Compound & Symmetry & Case & Method & Remark & Result \\
\hline
2H-AlN & - & silicon–vacancy complex ($\mathrm{Si_{Al}}$–$\mathrm{v_{N}}$), charge +1, spin 1/2, about Cs symmetry, nucleus: N with 1 Si at 1.80 Å and 3 Al at 1.91 to 1.94 Å, 1.8 Å from the atom with the most spin & DD-PBE0 on HSE06 geometries & - & isotropic ¹⁴N hfcc 18.7 MHz; ¹⁴N dipolar HFCC A$_{dip}$ (A∥ = A$_{iso}$ + 2A_dip) 2.43 MHz; C$_{Q}$(¹⁴N) 0.97 MHz; Voronoi spin population of the atom 0.051 electrons \\
wurtzite GaN & - & manganese–nitrogen complex ($\mathrm{Mn_{Ga}}$–$\mathrm{N_{i}}$), charge +1, spin 2, about Cs symmetry, nucleus: N with 1 N at 1.27 Å, 1 Mn at 1.83 Å and 1 Ga at 1.89 Å, part of the defect, 1.83 Å from the atom with the most spin & r2SCAN on HSE06 geometries & a state with opposed spins is lower; not HSE06's ground state; in a test radical the isotropic part was over 25% off the all-electron value & isotropic ¹⁴N hfcc 6.79 MHz; ¹⁴N dipolar HFCC A$_{dip}$ (A∥ = A$_{iso}$ + 2A_dip) 5.56 MHz \\
h-BN & P63/mmc & Mg on B's site next to interstitial H, at the measured lattice, charge +1, spin 1/2, about C1 symmetry, nucleus: N with 2 B at 1.44 Å and 1 Mg at 2.00 Å, with the most spin & DD-PBE0 on HSE06 geometries & - & isotropic ¹⁴N hfcc 34.4 MHz; ¹⁴N dipolar HFCC A$_{dip}$ (A∥ = A$_{iso}$ + 2A_dip) 30.4 MHz; C$_{Q}$(¹⁴N) 3.62 MHz; Voronoi spin population of the atom 0.585 electrons \\